Simulation summary

a free-standing (100) film of 6 cation layers cut from monoclinic (P21/c) ZrO2 (with 1 NH3 taken up on each face per 28 Å² cell) was studied in r2SCAN+rVV10 (remark: not checked against measurements; sensitive to the arrangement of H; the k-mesh can miss a band edge), where its average ionization potential of the two surfaces equals 5.54 eV, its χ (mean of both faces) equals 1.63 eV and its computed band gap (counting any surface states) equals 3.90 eV.